Computed values

gaseous Pt(CO)2(SMe2) (name: dicarbonyl(dimethyl sulfide)platinum) was studied in ωB97M-V//ωB97X-D3(BJ), where its proportion of Pt 5d character in the vertically ionised molecular orbital equals 38 %, its proportion of S 3p character in the vertically ionised molecular orbital equals 29 %, its proportion of C 2p character in the vertically ionised molecular orbital equals 12 %, its proportion of O 2p character in the vertically ionised molecular orbital equals 10 %, its proportion of C 2s character in the vertically ionised molecular orbital equals 4 % and its r$_{rms}$ of the orbital vacated on vertical ionisation equals 2.1 Å. Within ωB97M-V//ωB97X-D3(BJ), gaseous Pt(acac) (name: (acetylacetonato)platinum) is found to have a proportion of Pt 5d character in the vertically ionised molecular orbital of 60 %, a proportion of O 2p character in the vertically ionised molecular orbital of 30 %, a fraction of the orbital vacated by vertical ionization not spanned by the occupied free-atom shells of 4 % and a r$_{rms}$ of the orbital vacated on vertical ionisation of 1.6 Å.